Simulation summary

the gas-phase dissociation SiH(OEt)3 → SiH(OEt)2 + OEt; r2SCAN-D4//ωB97X-D3(BJ) (remark: not checked against measurements; a structure keeps a stray imaginary mode); bond dissociation energy at 0 K 4.84 eV
aqueous-phase ligand exchange equilibrium [In(NH3)(H2O)5]³⁺ + NH3 ⇄ [In(NH3)2(H2O)4]³⁺ + H2O; PBE0-D3(BJ)/SMD//B3LYP-D4 with no outer waters (remark: the same calculation in ωB97M-V/SMD missed its lab check; the method's mean absolute error on like measurements is 8.8 log units); log10 K_assoc at T = 25 °C 7.1
adsorbate-free Si(001)-(2×1), reaction GeH4(g) → GeH3* + H* (dissociative adsorption; GeH3 goes to the Ge atom and H to the Si atom) at neighbouring atoms of two dimers in one row (bare Si and bare Ge), lateral cell area of 2.36 nm²; transition-state theory on r2SCAN+rVV10 (remark: this method missed its lab check on barriers; a state with two lone dangling bonds may have a lower, spin-polarized form); log rate (base 10, s⁻¹ per free site) with the gas at 1 Torr as the initial state, at 400 °C 2.1; log rate (base 10, s⁻¹ per free site) with the gas at 1 Torr as the initial state, at 600 °C 2.3; log rate (base 10, s⁻¹ per free site) with the gas at 1 Torr as the initial state, at 800 °C 2.5; log rate (base 10, s⁻¹ per free site) with the gas at 1 Torr as the initial state, at 1000 °C 2.7; log₁₀ of the first-order rate constant for reaction from the adsorbed state, in s⁻¹, at 400 °C 8.8; log₁₀ of the first-order rate constant for reaction from the adsorbed state, in s⁻¹, at 600 °C 9.6
a-Al2O3 (7.2 OH/nm²), reaction O-H* + MoO2Cl2 → O-MoO2Cl* + HCl at a full inhibitor layer of HCOOH (bound by HCOOH + OH* → CHO2* + H2O; 4.5 per nm²), less one molecule per cell,, 1.11 nm² supercell, gas pressure 10 Pa; transition-state theory on ωB97M-V//r2SCAN+rVV10 (remark: not checked against measurements; an unconfirmed saddle; one patch of a glass that a learned potential made; the slab has a lower form; with estimated vibrations); Arrhenius activation energy at 400 °C, relative to the adsorbed state 1.21 eV; log k (base 10, k in s⁻¹) for the surface reaction from the adsorbed state at 400 °C 4.2; log10(k_rev/s⁻¹) at 400 °C 9.2; log10 of the fraction of impinging molecules that react at 400 °C -7.7